DFT results

Zinc at the platinum position in PtNi2Cu5 (#55) (1 in 4) was studied in HSE06, where its substitution energy equals -0.2 eV.
VCo2Ni (#166) was studied in r2SCAN (remark: doubtful), where its formation enthalpy equals -0.1 eV/atom.
the Mn2IrAl(110) surface (#216) (6.2 Å film) was studied in PBEsol, where its calculated bandgap equals 0.0 eV.
Within HISS, a two-dimensional (2D) nanosheet of RaGa2Br6 is found to have an EA of 2.9 eV.
the BaPt4Si4(100) surface (#87) (8.4 Å film) was studied in PBEsol, where its average DOS within approximately ±0.2 eV of the Fermi level equals 0.342 states/eV per atom.
A neutral lithium-site vacancy (site 2 of 2) in Li2AgMnCl6 (#1) (30-atom cell) was studied in HSE12, where its calculated width of the largest electronic gap close to EF equals 1.796 eV, its calculated ε(lowest unoccupied) − ε(highest occupied) equals 0.655 eV, its cell spin magnetic moment equals 11 Bohr magnetons and its maximum local spin moment equals 3.934 Bohr magnetons.
The (10-10) surface of Mg3La3Au2In (P-62m) (13.1 Å film) was studied in MACE-MPA-0 (machine-learned potential), where its γ_surf equals 0.8 J/m2.
Within HISS+SOC, the Li4CuNBr2(100) surface (#71) (3.6 Å film) is found to have a calculated bandgap of 3.4 eV.